First-principles data

melt-quenched amorphous 51Ta2O5·31Al2O3·18Nb2O5 / r2SCAN+rVV10 (remark: a learned potential made the glass; this method failed its lab check; its conductivities tend to be low) / Allen-Feldman thermal conductivity at 100 K 0.348 W/(m·K) / Allen-Feldman thermal conductivity at 150 K 0.480 W/(m·K) / Allen-Feldman thermal conductivity at 200 K 0.577 W/(m·K) / Allen-Feldman thermal conductivity at 250 K 0.650 W/(m·K) / Allen-Feldman thermal conductivity at 400 K 0.779 W/(m·K) / Allen-Feldman thermal conductivity at 500 K 0.823 W/(m·K)
amorphous In36Sn34Si30 oxide / r2SCAN+rVV10 (remark: a learned potential made the glass; this method failed its lab check; its conductivities tend to be low) / Allen-Feldman thermal conductivity at 600 K 0.736 W/(m·K)
amorphous Zr95Sr5 oxide / r2SCAN+rVV10 (remark: a learned potential made the glass; this method failed its lab check; its conductivities tend to be low) / Allen-Feldman thermal conductivity at 600 K 1.20 W/(m·K)
melt-quenched amorphous 71.8HfO2·28.2La2O3 / r2SCAN+rVV10 (remark: a learned potential made the glass; this method failed its lab check; its conductivities tend to be low) / Allen-Feldman thermal conductivity at 100 K 0.423 W/(m·K) / Allen-Feldman thermal conductivity at 150 K 0.560 W/(m·K) / Allen-Feldman thermal conductivity at 200 K 0.658 W/(m·K) / Allen-Feldman thermal conductivity at 250 K 0.725 W/(m·K) / Allen-Feldman thermal conductivity at 400 K 0.828 W/(m·K) / Allen-Feldman thermal conductivity at 500 K 0.858 W/(m·K)
melt-quenched amorphous As26Te33Se41 / r2SCAN+rVV10 (remark: a learned potential made the glass; this method failed its lab check; its conductivities tend to be low) / Allen-Feldman thermal conductivity at 600 K 0.138 W/(m·K)
melt-quenched amorphous 84HfO2·16MgO / r2SCAN+rVV10 (remark: a learned potential made the glass; this method failed its lab check; its conductivities tend to be low) / Allen-Feldman thermal conductivity at 600 K 1.00 W/(m·K)
melt-quenched amorphous Ge22Si25Te53 / r2SCAN+rVV10 (remark: a learned potential made the glass; this method failed its lab check; its conductivities tend to be low) / Allen-Feldman thermal conductivity at 600 K 0.139 W/(m·K)
melt-quenched amorphous 76SiO2·24SrO / r2SCAN+rVV10 (remark: a learned potential made the glass; this method failed its lab check; its conductivities tend to be low) / Allen-Feldman thermal conductivity at 600 K 0.876 W/(m·K)